Calculated properties

We ran r2SCAN+rVV10 with HSE06 band edges on a trigonal lanthanum oxide (0001)/tantalum(V) nitride (001) heterostructure and found that its valence band step from the substrate to the film is -1.12 eV and its conduction band step from the substrate to the film is 1.92 eV.

When a zinc metasilicate (100)/cubic zinc sulfide (110) heterostructure is calculated with r2SCAN+rVV10 with HSE06 band edges, the valence band step from the substrate to the film is -1.82 eV and the conduction band step from the substrate to the film is 0.33 eV.

We ran r2SCAN+rVV10 with HSE06 band edges on a NaTmS2(10-14)/rubidium trisulfide (010) heterostructure (remark: 4f levels left out) and found that its valence band step from the substrate to the film is -0.32 eV and its conduction band step from the substrate to the film is 0.45 eV.

When a trigonal silicon nitride (10-10)/germanium(110) heterostructure is calculated with r2SCAN+rVV10 with HSE06 band edges, the valence band step from the substrate to the film is -2.10 eV and the conduction band step from the substrate to the film is 3.37 eV.

We ran r2SCAN+rVV10 with HSE06 band edges on I-42d CdGeAs2(110) on F-43m InP(110) (remark: not checked against measurements) and found that its valence band step from the substrate to the film is 0.49 eV and its conduction band step from the substrate to the film is -0.44 eV.

We ran r2SCAN+rVV10 with HSE06 band edges on a SrBi2O4(100)/lithium peroxide (11-20) heterostructure and found that its valence band step from the substrate to the film is 0.31 eV and its conduction band step from the substrate to the film is -0.51 eV.

We ran r2SCAN+rVV10 with dielectric-dependent hybrid r2SCAN band edges on a magnesium silicon arsenide (100)/magnesium germanium arsenide (100) heterostructure, fit 3 (remark: not checked against measurements) and found that its valence band step from the substrate to the film is -0.23 eV and its conduction band step from the substrate to the film is 0.06 eV.

When a strontium dialuminate (100)/OsAs2(010) heterostructure is calculated with r2SCAN+rVV10 with HSE06 band edges, the valence band step from the substrate to the film is -1.45 eV and the conduction band step from the substrate to the film is 2.89 eV.